formula  space group  method  remark  resistivity–mean free path product for transport along a, constant-λ approximation [×10⁻¹⁶ Ω m²]  product of bulk resistivity and electron mean free path for current along b, with constant mean free path [×10⁻¹⁶ Ω m²]  ρλ along the c axis at constant λ [×10⁻¹⁶ Ω m²]  product of bulk resistivity and electron mean free path, averaged over current directions, with constant mean free path [×10⁻¹⁶ Ω m²]
OsSc$_{3}$C$_{4}$  Immm, #71  RPBE  not checked against measurements; the phonons aren't converged; the lattice has imaginary phonons at 295 K in one or more functionals  28.9  8.73  50.1  17.7
YCoSi2  Cmcm  RPBE  not checked against measurements  11.4  32.1  8.62  12.8
CdPt$_{2}$Ca$_{2}$  Immm, #71  TASK  not checked against measurements  11.3  13.9  22.8  14.7
LuCu2  Imma  RPBE  not checked against measurements  8.40  16.3  15.4  12.2